Simulation summary

Q: What does BEEF-vdW give for PtSn₄ in P3₁21, trigonal?
A: The E_f is -0.21 eV atom⁻¹.

Q: What does DFT-PBEsol give for Mg₃La₃RuPd₂ in P6̄2m, hexagonal?
A: The electronic DOS in a window of about ±0.2 eV centered on the Fermi energy is 0.711 states/eV per atom.

Task: estimate the LAK result for MoAg4 in I4/m.
Answer: calculated bandgap 0.00 eV

Task: estimate the DFT-HSE06 result for LuScB2O6 in R-3.
Answer: effective mass of electrons 1.63 mₑ

Q: What does DFT-PBEsol give for TiNb3CN3 in P3m1?
A: The mean atomic volume is 10.5 A^3/atom.

In experiments on PuSb (Fm-3m), the formation enthalpy is -150 kJ/mol (298 K).
Q: What does TM give for PuSb in P63/mmc?
A: The E_f is -0.71 eV atom⁻¹.

Q: What does DFT (LDA) give for Mg₂Y₃ in P4/mmm, tetragonal (pressurized to 6 GPa) (remark: doubtful)?
A: The n at 589 nm is 2.977 and the n at 193 nm is 1.088.

Q: What does DFT-r2SCAN give for BaYMn₄P₄ in P4/mmm, tetragonal (pressurized to 3 GPa)?
A: The electronic DOS in a window of about ±0.2 eV centered on the Fermi energy is 0.377 states/eV per atom, the spin polarization near E_F is -9.01 %, the VRH shear modulus G is 71.59 GPa, the Young's modulus E in the Hill approximation is 178.6 GPa, the stiffness matrix element C11 is 217.4 GPa and the stiffness matrix element C12 is 112.7 GPa.

Q: What does DFT-r2SCAN give for a free-standing 2D crystal of CuCl₂ (-1.2% in-plane uniaxial strain perpendicular to the shortest lattice vector) (remark: doubtful)?
A: The largest single-site spin moment (m_max) is 0.552 μB.

Task: estimate the DFT-r2SCAN result for HfZrS₃ in C2/m, monoclinic (ε_[100] = +2.4%, uniaxial).
Answer: mean atomic volume 20.3 A^3/atom

Task: estimate the r2SCAN+D3(BJ) result for ordered MoS₁.₇₅Te₀.₂₅ in P3m1, trigonal.
Answer: VRH shear modulus G 39.98 GPa, Young's modulus E in the Hill approximation 97.30 GPa, stiffness matrix element C11 218.8 GPa, stiffness matrix element C12 53.65 GPa, stiffness matrix element C13 11.18 GPa and stiffness matrix element C33 53.97 GPa

Q: What does DFT-PBEsol give for Y₄SnBiS₂ in P2/m, monoclinic?
A: The E_f is -1.44 eV atom⁻¹.